Computed values

formula  case  method  remark  result
Mg/Sn co-substituted wurtzite GaN with cation-site fractions of 16.7% Mg and 16.7% Sn  unstressed, disorder represented by a single Ga$_{32}$Mg$_{8}$Sn$_{8}$N$_{48}$ quasirandom cell  r²SCAN+rVV10  -  volume per cation site 24.24 Å^3; axial ratio c/a 1.617; average internal cell parameter u, in units of c 0.3786
Ca/Ti co-substituted wurtzite AlN with cation-site fractions of 8.33% Ca and 8.33% Ti  biaxially strained (+1%) (0001) film, single Al$_{40}$Ca$_{4}$Ti$_{4}$N$_{48}$ SQS, coherent polarization reversal through the layered hexagonal phase  r²SCAN+rVV10  -  transition-state volume per cation 19.75 Å^3; ratio of lattice constants c/a at the transition state 1.377; calculated energy band gap (at the transition state) 1.28 eV
polar orthorhombic HfO$_{2}$ (space group 29) with cation-site Sc at 6.25% and compensating O vacancies on 1.56% of the O sublattice  -2% biaxial strain relative to the polar phase's (001) plane, lowest-energy orientation for this phase, one Hf$_{30}$Sc$_{2}$O$_{63}$ SQS cell  r²SCAN+rVV10  -  volume per cation site 33.03 Å^3; average biaxial film stress σ$_{f}$ (compressive negative) -1.2 GPa
wurtzite ZnS with Ca on 41.7% of the cation sites  stress-free, one quasi-random Zn28Ca20S48 cell  r²SCAN+rVV10  -  volume per cation site 45.93 Å^3; axial ratio c/a 1.471; average internal cell parameter u, in units of c 0.4072
antipolar Pbca phase of Hf$_{0.75}$Zr$_{0.25}$O$_{2}$ with Sr substituted on 3.12% of the cation sites and 1.56% of the O sites vacant for charge compensation  unstressed, disorder represented by a single Hf$_{23}$Zr$_{8}$SrO$_{63}$ quasirandom cell  r²SCAN+rVV10  -  volume per cation site 33.38 Å^3
polar orthorhombic ZrO$_{2}$ (space group 29) with cation-site Er at 6.25% and compensating O vacancies on 1.56% of the O sublattice  (111)-oriented film at -2% epitaxial strain, biaxial, one Zr$_{30}$Er$_{2}$O$_{63}$ special quasirandom structure, uniform switching in which polar layers become spacers and vice versa  r²SCAN+rVV10  4f levels left out  transition-state volume per cation 33.66 Å^3; calculated energy band gap (at the transition state) 3.98 eV
Y-Mo co-doped Pbcn HfO$_{2}$ (12.5 cat.% Y, 6.25 cat.% Mo)  unstressed, disorder represented by a single Hf$_{26}$Y$_{4}$Mo$_{2}$O$_{64}$ quasirandom cell  r²SCAN+rVV10  -  volume per cation site 36.84 Å^3
La-V co-doped Pbcn HfO$_{2}$ (6.25 cat.% La, 6.25 cat.% V)  unstressed, disorder represented by a single Hf$_{28}$La$_{2}$V$_{2}$O$_{64}$ quasirandom cell  r²SCAN+rVV10  -  volume per cation site 36.37 Å^3
antipolar Pbca phase of HfO$_{2}$ with La substituted on 6.25% of the cation sites and 1.56% of the O sites vacant for charge compensation  0% biaxial strain relative to the polar phase's (111) plane, lowest-energy orientation for this phase, one Hf$_{30}$La$_{2}$O$_{63}$ SQS cell  r²SCAN+rVV10  -  volume per cation site 33.55 Å^3; average biaxial film stress σ$_{f}$ (compressive negative) 0.0 GPa
antipolar Pbca phase of HfO$_{2}$ with Sr substituted on 6.25% of the cation sites and 3.12% of the O sites vacant for charge compensation  0% biaxial strain relative to the polar phase's (001) plane, lowest-energy orientation for this phase, one Hf$_{30}$Sr$_{2}$O$_{62}$ SQS cell  r²SCAN+rVV10  -  volume per cation site 33.74 Å^3; average biaxial film stress σ$_{f}$ (compressive negative) 2.1 GPa
Ca-Ta co-doped Pbcn HfO$_{2}$ (3.12 cat.% Ca, 6.25 cat.% Ta)  unstressed, disorder represented by a single Hf$_{29}$Ta$_{2}$CaO$_{64}$ quasirandom cell  r²SCAN+rVV10  -  volume per cation site 36.48 Å^3
Ce-doped polar orthorhombic ZrO$_{2}$ (Pca2₁) with Ce on 12.5% of cation sites  (111) film, ε$_{xx}$ = ε$_{yy}$ = 0%, single SQS cell (Zr$_{28}$Ce$_{4}$O$_{64}$), lowest unconstrained switching pathway found, 32 f.u. switched  r²SCAN+rVV10  -  transition-state volume per cation 34.87 Å^3; calculated energy band gap (at the transition state) 2.42 eV
polar orthorhombic (Pca21) HfO2 with Y on 12.5% of the cation sites and compensating vacancies on 3.12% of the O sites  (001) film at -2% biaxial strain, one quasi-random Hf28Y4O62 cell, uniform polarization reversal with oxygen crossing the cation planes, through Pbcm  r²SCAN+rVV10  -  transition-state volume per cation 32.93 Å^3; calculated energy band gap (at the transition state) 3.38 eV
wurtzite GaN with Ca on 8.33% of the cation sites and Hf on 8.33% of the cation sites  (0001) film at -2% biaxial strain, one quasi-random Ga40Ca4Hf4N48 cell, lowest unconstrained path found for polarization reversal in 48 formula units  r²SCAN+rVV10  -  transition-state volume per cation 23.92 Å^3; ratio of lattice constants c/a at the transition state 1.690; calculated energy band gap (at the transition state) 1.75 eV
polar orthorhombic (Pca21) HfO2 with Y on 3.12% of the cation sites and P on 3.12% of the cation sites  stress-free, one quasi-random Hf30YPO64 cell, uniform polarization reversal with oxygen crossing the cation planes, through Pbcm  r²SCAN+rVV10  -  transition-state volume per cation 32.60 Å^3; calculated energy band gap (at the transition state) 4.38 eV
o-ZrO$_{2}$ (Pca2_1) anion-doped with S on 3.12% of the anion sublattice  no applied stress, Zr$_{32}$O$_{62}$S$_{2}$ supercell, polarization reversed uniformly by way of the tetragonal phase  r²SCAN+rVV10  the tetragonal structure is distorted  transition-state volume per cation 35.04 Å^3; calculated energy band gap (at the transition state) 2.70 eV
polar orthorhombic (Pca21) HfO2 with Er on 6.25% of the cation sites and compensating vacancies on 1.56% of the O sites  (111) film at -2% biaxial strain, one quasi-random Hf30Er2O63 cell, uniform polarization reversal with the polar and spacer layers swapping roles  r²SCAN+rVV10  4f levels left out  transition-state volume per cation 32.97 Å^3; calculated energy band gap (at the transition state) 4.19 eV
Ca/Si co-substituted wurtzite GaN with cation-site fractions of 8.33% Ca and 8.33% Si  (0001) film, ε$_{xx}$ = ε$_{yy}$ = +2%, single SQS cell (Ga$_{40}$Ca$_{4}$Si$_{4}$N$_{48}$), lowest unconstrained switching pathway found, 48 f.u. switched  r²SCAN+rVV10  -  transition-state volume per cation 24.02 Å^3; ratio of lattice constants c/a at the transition state 1.594; calculated energy band gap (at the transition state) 1.88 eV
Hf$_{0.5}$Zr$_{0.5}$O$_{2}$ (polar orthorhombic, No. 29) doped with La on 6.25% of cation sites and Cl on 3.12% of anion sites  unstressed, disorder represented by a single Hf$_{15}$Zr$_{15}$La$_{2}$O$_{62}$Cl$_{2}$ quasirandom cell  r²SCAN+rVV10  -  volume per cation site 34.74 Å^3; mean anion polar displacement (fluorite reference) 0.315 Å
Ba/Mo co-substituted Pca2₁ HfO$_{2}$ (Ba on 6.25% of cation sites, Mo on 6.25% of cation sites)  fully relaxed at zero stress, one Hf$_{28}$Ba$_{2}$Mo$_{2}$O$_{64}$ special quasirandom structure, uniform switching path that exchanges the polar and spacer layers  r²SCAN+rVV10  -  transition-state volume per cation 34.68 Å^3; calculated energy band gap (at the transition state) 2.25 eV
polar orthorhombic Hf$_{0.5}$Zr$_{0.5}$O$_{2}$ (space group 29) with cation-site Be at 3.12% and compensating O vacancies on 1.56% of the O sublattice  0% biaxially strained (111) film, disorder represented by a single Zr$_{16}$Hf$_{15}$BeO$_{63}$ SQS, concerted polarization flip via Pbcm as the oxygens pass between cations from one side of their plane to the other  r²SCAN+rVV10  -  transition-state volume per cation 33.00 Å^3; calculated energy band gap (at the transition state) 3.99 eV
polar orthorhombic Hf$_{0.5}$Zr$_{0.5}$O$_{2}$ (space group 29) with cation-site Ba at 3.12% and compensating O vacancies on 1.56% of the O sublattice  +2% biaxial strain relative to the polar phase's (111) plane, lowest-energy orientation for this phase, one Zr$_{16}$Hf$_{15}$BaO$_{63}$ SQS cell  r²SCAN+rVV10  -  volume per cation site 34.60 Å^3; average biaxial film stress σ$_{f}$ (compressive negative) 6.1 GPa
Zn/W co-substituted Pca2₁ ZrO$_{2}$ (Zn on 6.25% of cation sites, W on 6.25% of cation sites)  stress-free, single Zr$_{28}$Zn$_{2}$W$_{2}$O$_{64}$ special quasirandom structure, lowest-barrier path found without constraints for polarization reversal in 32 formula units  r²SCAN+rVV10  -  transition-state volume per cation 33.96 Å^3; calculated energy band gap (at the transition state) 3.09 eV
Sc/W co-substituted Pca2₁ HfO$_{2}$ (Sc on 6.25% of cation sites, W on 3.12% of cation sites)  fully relaxed at zero stress, one Hf$_{29}$Sc$_{2}$WO$_{64}$ special quasirandom structure, uniform switching path that exchanges the polar and spacer layers  r²SCAN+rVV10  another path to the same state is lower  transition-state volume per cation 35.02 Å^3; calculated energy band gap (at the transition state) 3.32 eV
Mg/Ti co-substituted wurtzite AlN with cation-site fractions of 8.33% Mg and 8.33% Ti  (0001) film, ε$_{xx}$ = ε$_{yy}$ = -1%, single SQS cell (Al$_{40}$Mg$_{4}$Ti$_{4}$N$_{48}$), lowest unconstrained switching pathway found, 48 f.u. switched  r²SCAN+rVV10  -  transition-state volume per cation 21.40 Å^3; ratio of lattice constants c/a at the transition state 1.635; calculated energy band gap (at the transition state) 2.23 eV
Sr/Si co-substituted wurtzite GaN with cation-site fractions of 8.33% Sr and 8.33% Si  fully relaxed, one Ga$_{40}$Sr$_{4}$Si$_{4}$N$_{48}$ SQS, uniform switching through the layered hexagonal (P6_3/mmc) structure  r²SCAN+rVV10  -  transition-state volume per cation 23.02 Å^3; ratio of lattice constants c/a at the transition state 1.371; calculated energy band gap (at the transition state) 1.57 eV
Sc/W co-substituted Pca2₁ HfO$_{2}$ (Sc on 12.5% of cation sites, W on 6.25% of cation sites)  unstressed, disorder represented by a single Hf$_{26}$Sc$_{4}$W$_{2}$O$_{64}$ quasirandom cell  r²SCAN+rVV10  -  volume per cation site 32.94 Å^3; mean anion polar displacement (fluorite reference) 0.272 Å
Al$_{0.67}$Sc$_{0.33}$N:Y (16.7 cat%), layered hexagonal structure with the layers fixed flat  Al$_{24}$Sc$_{16}$Y$_{8}$N$_{48}$ SQS supercell, one configuration, coherent with wurtzite (0001) at +3% biaxial strain  r²SCAN+rVV10  -  volume per cation site 24.03 Å^3; axial ratio c/a 1.288; average biaxial film stress σ$_{f}$ (compressive negative) -3.2 GPa
antipolar orthorhombic (Pbca) HfO2 with N on 3.12% of the anion sites and compensating vacancies on 1.56% of the O sites  clamped to the polar phase's (001) plane at -2% biaxial strain, in its own lowest orientation, Hf32O61N2 cell  r²SCAN+rVV10  -  volume per cation site 32.96 Å^3; average biaxial film stress σ$_{f}$ (compressive negative) -0.6 GPa
Ca/Zr co-substituted wurtzite GaN with cation-site fractions of 16.7% Ca and 16.7% Zr  biaxially strained (-2%) (0001) film, single Ga$_{32}$Ca$_{8}$Zr$_{8}$N$_{48}$ SQS, coherent polarization reversal through the layered hexagonal phase  r²SCAN+rVV10  -  transition-state volume per cation 25.30 Å^3; ratio of lattice constants c/a at the transition state 1.643; calculated energy band gap (at the transition state) 1.89 eV
tetragonal (P42/nmc) HfO2 with Ca on 6.25% of the cation sites and compensating vacancies on 3.12% of the O sites  clamped to the polar phase's (001) plane at -2% biaxial strain, in its own lowest orientation, one quasi-random Hf30Ca2O62 cell  r²SCAN+rVV10  the tetragonal cell is distorted, and is tetragonal only on average  volume per cation site 32.50 Å^3; average biaxial film stress σ$_{f}$ (compressive negative) -8.2 GPa
Sc/W co-substituted Pca2₁ Hf$_{0.5}$Zr$_{0.5}$O$_{2}$ (Sc on 12.5% of cation sites, W on 6.25% of cation sites)  zero external stress, single Hf$_{13}$Zr$_{13}$Sc$_{4}$W$_{2}$O$_{64}$ SQS cell, concerted ferroelectric switching via tetragonal geometry  r²SCAN+rVV10  the tetragonal structure is distorted  transition-state volume per cation 33.74 Å^3; calculated energy band gap (at the transition state) 2.98 eV